DFT results

HNMe2 adsorbed on dried amorphous SiO2, with strained, exposed Si and 1.4 free OH per nm², molecular adsorbate, areal density 0.69 nm⁻² by rev-vdW-DF2//r²SCAN+rVV10 (remark: the same calculation in r2SCAN+rVV10 missed its lab check; one small patch, and a learned potential made the glass; the surface is metastable, as it has a lower form) → adsorption energy E$_{ads}$ (negative = exothermic) -1.88 eV